Computed values

Task: estimate the HSE06 on r²SCAN+rVV10 geometries result for layered hexagonal Al0.75Sc0.25N (layers constrained to be planar) doped with 6.25% Be on the cation sublattice and charge-compensated by 2.08% vacancies on the N sublattice (stress-free, one quasi-random Al33Sc12Be3N47 cell) (remark: not checked against measurements).
Answer: ΔE vs. wurtzite (B4) 119.8 meV per formula unit

Task: estimate the DFT (LDA) result for cation-codoped polar orthorhombic HfO2 containing Sc (6.25% of cation sites) and W (3.12% of cation sites) (stress-free, one quasi-random Hf29Sc2WO64 cell, single domain, axis 1 the long one and 3 along the polarization as counted from fluorite) (remark: not checked against measurements).
Answer: e33 -1.49 C m⁻², e31 -1.45 C m⁻², e32 -1.41 C m⁻², e15 -0.20 C m⁻² and e24 0.71 C m⁻²